Calculated properties

ordered CaIn2.5Ga0.5 [I4/mmm, No. 139], Sn dopant on an In site (next to 4 Ca, 2 Ga and 6 In), sublattice concentration 1/20 by MACE-MPA-0 (machine-learned potential) => energy of substitution -0.14 eV